Calculated properties

At the hybrid DFT (HSE06) level, an Al–Li defect pair (Al_Si–Li_i) in α-quartz SiO2 [P3221] (charge +1, spin 1/2, about C1 symmetry, nucleus: O with 1 Si at 1.61 Å, 1 Al at 1.73 Å and 1 Li at 1.96 Å, 2.76 Å from the atom with the most spin) (remark: HSE06, which gave the structure, may spread the hole too far) shows a principal ¹⁷O hyperfine value (smallest in size) of 7.78 MHz, a principal ¹⁷O hyperfine value (middle in size) of 7.91 MHz, a principal ¹⁷O hyperfine value (largest in size) of -29.5 MHz and a core-polarization part of the isotropic ¹⁷O hyperfine coupling of 10.3 MHz.

According to r²SCAN on r²SCAN+rVV10 geometries, a C atom (bonded to 3 H and Zn, and to Hf of the surface) of intact adsorbed ZnMe2 on monoclinic HfO2(-111) hydroxylated to 2.3 bridged and 2.3 terminal OH groups/nm² (areal coverage of 0.76 per square nanometer) has a Bader charge of C (ground state) of -0.57 e, a Bader charge of C (with the core hole, counting its charge) of -1.27 e and an adsorbate's gain of Bader electrons with the core hole (which overstates the charge transfer) of 0.21.

According to r²SCAN+rVV10, the reaction O-H* + (O)2BCl* → (O)3B* + HCl (later ligand exchange; following O-H* + BCl3 → O-BCl2* + HCl and then O-H* + O-BCl2* → (O)2BCl* + HCl; the grafted B is bonded to two O and one OH of the surface) on hydroxylated α-Al2O3(0001), with 15.3 bridging OH per nm² (1.37 nm² cell) (remark: this method missed its lab check on barriers) has an activation barrier of 0.22 eV, a reverse barrier (from the adsorbed products) of 0.37 eV and an overall barrier (largest rise from any state to a later one, desorption included) of 0.54 eV.

According to HSE06-D3(BJ)//r²SCAN+rVV10 with a ωB97M-V cluster correction, the etch step (*O)2(*SiCl)SiCl + Cl(g) → (*O)2SiCl2 + *SiCl• (Cl• breaking the Si-Si dimer bond; O inserted in two of its back bonds) on mono-Cl-terminated Si(100)-(2×1) (one Cl bonded to each dimer atom) (1.18 nm² supercell) (remark: not checked against measurements; without the halogen atom's spin-orbit coupling) has an adsorption energy before reaction (negative if bound) of -0.19 eV.